vanadium disulfide, atomically thin sheet by BLYP -> electron affinity χ 5.63 eV